| Formula | Space group | Method | Remark | Calculated band gap [eV] | lab value |
|---|---|---|---|---|---|
| rhombohedral EuVF₆ | #148 | hybrid DFT (HSE06) | - | 1.03 | - |
| monoclinic LiPr₂(CN₂)₂F₃ | #15 | hybrid DFT (HSE06) | 4f levels left out | 4.96 | - |
| tetragonal Sc₃RhIr₂ | #123 | DFT (r2SCAN) | - | 0.00 | - |
| ZnGa2Te2S2 | P1 | hybrid DFT (HSE06) | - | 2.39 | - |
| Ba5IrBi2 | Pnma | hybrid DFT (HSE06) | - | 0.00 | - |
| SrPdN | P42/mmc | hybrid DFT (HSE06) | - | 0.00 | - |
| Ni3Cr2Ti(PO4)6 | R3 | r2SCAN+U | - | 0.00 | - |
| hexagonal CaLaGe | #189 | DFT (r2SCAN) | - | 0.00 | - |
| rhombohedral LiTlGa₂Cl₈ | #148 | r2SCAN+rVV10 | - | 5.31 | - |
| cubic CoF₂ | #225 | hybrid DFT (HSE06) | - | 5.66 | - |
| ZnNiSnO(PO4)2 | Pnma | hybrid DFT (HSE06) | - | 4.30 | - |
| tetragonal BaAg₆Se₄ | #139 | DFT (r2SCAN) | - | 0.00 | - |
| trigonal NaNi(SO₄)₂ | #147 | hybrid DFT (HSE06) | - | 1.15 | - |
| monoclinic Pb₄O(PO₄)₂ | #14 | DFT (r2SCAN) | - | 3.71 | - |
| triclinic C₁₄H₁₄Br₄O₅ | #2 | hybrid DFT (HSE06) | - | 4.56 | - |
| K2NpS4 | I4/mmm | hybrid DFT (HSE06) | - | 0.96 | - |
| trigonal PbAs₂O₆ | #162 | hybrid DFT (HSE06) | - | 3.86 | - |
| rhombohedral Sc₂BiSb | #166 | hybrid DFT (HSE06) | - | 0.00 | - |
| rhombohedral AgV(SO₄)₂ | #148 | hybrid DFT (HSE06) | - | 3.35 | - |
| hexagonal Mn₃SnO₈ | #186 | hybrid DFT (HSE06) | - | 3.35 | - |
| monoclinic Mn₂P₄O₁₃ | #14 | hybrid DFT (HSE06) | - | 3.39 | - |
| triclinic C₁₇H₁₅ClO | #2 | hybrid DFT (HSE06) | - | 2.87 | - |
| Ga2O3 | P63/mmc | hybrid DFT (HSE06) | - | 3.94 | Ga2O3 (C2/m): band gap = 4.9 eV (direct) |
| pharmacolite (CaHAsO₄·2H₂O) | - | hybrid DFT (HSE06) | - | 6.33 | - |